First-principles data

At the r²SCAN with half a core hole level, an O atom (neighbours Ga at 1.81 Å (which has 4 O), Zn at 1.90 Å (4 O), Zn at 1.90 Å (4 O); 3.13 Å from the defect) at an O vacancy (charge +2; the missing O was bonded to 2 Ga and 2 Zn; nearest metals Ga at 2.1 Å, Zn at 2.2 Å, Ga at 2.4 Å, Ga at 3.5 Å and Zn at 3.5 Å) in amorphous Ga-Zn mixed oxide with a molar Ga-to-Zn ratio of 2:1 (1 eV broadening applied, energy calibrant: measured ZnO peak) (remark: not checked against measurements; a learned potential made the glass; includes a lasting rearrangement of the glass) shows a σ_abs at the only O K-edge peak of 1.55 Mb.